First-principles data

rev-vdW-DF2 gives iridium replacing one silicon atom 2.3 Å beneath the tetragonal MoSi2(110) surface terminated by molybdenum and silicon a vertical position of Ir above the clean surface's outermost atoms of -2.15 Å, an Ir offset from the lattice site of 0.21 Å, a r(Ir–nearest Si) of 2.52 Å, a r(Ir–nearest Mo) of 2.54 Å, a net Bader charge of Ir of -1.01 e and a maximum relaxation distance of any host atom of 0.11 Å.